Calculated properties

With PET-OMat-S (machine-learned potential), we obtain for A15 iron in No. 223 a shear modulus (Hill average) of 84.65 GPa, a Young's modulus (Hill average) of 204.4 GPa, an elastic constant C11 of 308.8 GPa, an elastic constant C12 of 20.08 GPa, an elastic constant C44 of 58.31 GPa and a Poisson's ratio (Hill average) of 0.207. In experiments on Fe (Im-3m), the Young's modulus is 210 GPa (99% Fe). In experiments on Fe (alpha, bcc, Im-3m), the shear modulus is 80.26 GPa. In experiments on Fe (bcc, Im-3m), the Poisson's ratio is 0.291.